Computed values

Calculations on SrZnC2O6 in R-3 (biaxially strained by +1.5% in the (10-10) plane) with r2SCAN+D3(BJ) (remark: without LO-TO splitting) yield a maximum zone-center phonon frequency (no LO-TO splitting) of 1422 cm-1.
With HSE, we obtain for Sc4FeRu3 in Im-3m (remark: doubtful) a V/N of 17 Å3/atom.
Calculations on YKSe2 in P-3m1 (using the YAgSe2 cell parameters) with HSE yield a theoretical Eg (direct) of 3.300 eV.
Calculations on BaPbCl4 in P4/mmm with r2SCAN-L yield a theoretical Eg (direct) of 3.834 eV.
With evGW@r2SCAN, we obtain for YInCu2O4 in R-3m (1/1 SL) a theoretical band-gap energy of 2.3 eV.
With LDA, we obtain for Bi2P2Te4I3Br in Cm (remark: doubtful) a me* of 0.23 m0.
Calculations on Al5P4Sb in I-4 (biaxially strained by -1.5% in the (001) plane) with GGA-PBEsol yield an energy relative to the unstrained structure of 3.706 meV/atom and an average in-plane stress (tensile positive) of -1.800 GPa.
Calculations on Ba2Au3Pb in Pmm2 with BLYP yield an electronic density of states near the Fermi level (within about 0.2 eV) of 0.483 states/eV per atom.